DFT results

We ran r2SCAN on a random solid solution of Sn<sub>x</sub>Pt<sub>1−x</sub>O<sub>2</sub> (x = 0.25) (space group P4<sub>2</sub>/mnm, #136) (remark: The cell didn't keep the structure that is given, since the atoms of one kind of site moved 0.23 Å together, so its values are those of a distorted form) and found that its energy of formation is -0.92 eV per atom. We ran r2SCAN on the (011) surface of Pd<sub>2</sub>V (space group Immm, #71) (terminated by Pd over V) and found that its outer atoms move out from slab middle (Pd) is 0.00 Å.